amorphous InGaZnO4 of low density (5.24 g/cm³), In atom (bonded to 5 O; to 4 O without the defect; 3.43 Å from the defect) at an O vacancy (charge +2; the missing O was bonded to 3 In and 1 Zn; nearest metals In at 2.4 Å, In at 2.6 Å, Zn at 2.8 Å, In at 3.2 Å and Zn at 3.3 Å) | DFT (r2SCAN) (remark: not checked against measurements; a learned potential made the glass; includes a lasting rearrangement of the glass; without the cell's charged background, about 0.2 eV higher per unit of positive charge; with the core hole its sign may differ) | In 1s binding energy shift in the initial-state approximation, relative to the In mean in the pristine film: -0.35 eV | initial-state indium 1s core-electron binding energy minus that of the same atom without the defect: -0.33 eV